When a single copper adatom on copper (100) with lead on a quarter of the top-layer lattice sites is calculated with transition-state theory on r²SCAN+rVV10 (remark: not checked against measurements; the adatom is metastable, as it's lower once it enters or rearranges the surface; the added element's arrangement is assumed), the rate constant k_hop(25 °C) per path, easiest direction is 71000 s⁻¹, the rate constant k_hop(100 °C) per path, easiest direction is 2.5e+06 s⁻¹, the rate constant k_hop(250 °C) per path, easiest direction is 1.5e+08 s⁻¹ and the rate constant k_hop(400 °C) per path, easiest direction is 1.4e+09 s⁻¹.